At the r²SCAN level, CoRuBe6 [P4/mmm] shows an E_f of -0.2 eV atom⁻¹.
According to r²SCAN, orthorhombic Ti3Sn (non-spin-polarized) has an E_f of -0.3 eV atom⁻¹.
At the GGA-PBE level, ScCo3B [Pm-3m] shows an E_f of -0.4 eV atom⁻¹.
According to r2SCAN+U, Hg2GeO4 [Fddd] has an E_f of -1.1 eV atom⁻¹.
At the r²SCAN level, Li3Bi2O2F5 [Cmc21] shows an E_f of -2.5 eV atom⁻¹.
At the r²SCAN level, Cu5Fe3S6Cl2 [P-4m2] shows an E_f of -0.6 eV atom⁻¹.
According to r²SCAN, WRe2OsN [P63mc] has an E_f of -0.2 eV atom⁻¹.
At the r²SCAN level, WFe3Co2Al4 [P4/nmm] shows an E_f of -0.3 eV atom⁻¹.
According to r2SCAN+rVV10, Sr2Lu2S5 [Cm] has an E_f of -2.4 eV atom⁻¹.
According to r2SCAN+rVV10, NbTe2I2 [C2/m] has an E_f of -0.5 eV atom⁻¹.
At the r²SCAN level, GdPtAu [Pnma] shows an E_f of -0.9 eV atom⁻¹.
At the r2SCAN+U level, Pb2VTcO6 [P4/mbm] shows an E_f of -1.8 eV atom⁻¹.
According to GGA-PBE, TbAg2In [Fm-3m] has an E_f of -0.4 eV atom⁻¹.
According to GGA-PBE, Cu7PbSn [P4/nmm] has an E_f of 0.0 eV atom⁻¹.
According to r2SCAN+rVV10, CsNbSe3 [Cmc21] has an E_f of -1.2 eV atom⁻¹.
According to r2SCANh, Li7N2Cl [R-3m] has an E_f of -0.8 eV atom⁻¹.